DFT results

LAK + Boltzmann transport with a constant mean free path run on scandium nickel germanide (ScNiGe) [Pnma, #62], r2SCAN cell and atomic positions, with c > a > b (remark: the same calculation in r2SCAN missed its lab check; so anisotropic that a polycrystal's value can lie far from the mean) finished: ordinary weak-field Hall coefficient at 295 K (negative if electron-like) (field along a) = 3.77 ×10⁻¹⁰ m³/C, ordinary weak-field Hall coefficient at 295 K (negative if electron-like) (field along b) = 2.74 ×10⁻¹⁰ m³/C, ordinary weak-field Hall coefficient at 295 K (negative if electron-like) (field along c) = 2.05 ×10⁻¹⁰ m³/C, ordinary weak-field Hall coefficient at 295 K (negative if electron-like) (averaged over directions) = 2.85 ×10⁻¹⁰ m³/C
r2SCAN run on amorphous In-Zn-O with In:Zn = 2:1, Zn atom (bonded to 5 O; 3.93 Å from the defect) at interstitial H (charge -1; as H on metal; nearest metals In at 1.9 Å, In at 2.1 Å, In at 3.6 Å, In at 3.7 Å and In at 3.8 Å) (remark: such values missed their lab check; a learned potential made the glass; usually not the lowest form at this charge; the sign means little, as η is near 1) finished: quadrupole coupling C_Q of ⁶⁷Zn = -10.4 MHz, field-gradient asymmetry η = 0.96
RPBE-D3//r2SCAN+rVV10 run on hydroxylated monoclinic ZrO2(-111) (4.5 bridging OH per nm²) with adsorbed TiCl4, coverage 0.75 × 10¹⁴ cm⁻², molecular state (remark: not checked against measurements; a bond of the surface opens) finished: adsorption energy (negative if bound) = -2.16 eV
CCSD(T)//PBE0-D3(BJ) run on gas-phase reaction RhCp(CO)2 + NH3 → Rh(NH2)(CO)2 + CpH (remark: not checked against measurements; the saddle lies below the separated products; the barrier from the reactants' complex may be much higher) finished: activation enthalpy at 298 K (one step, from separated reactants) = 133.0 kJ/mol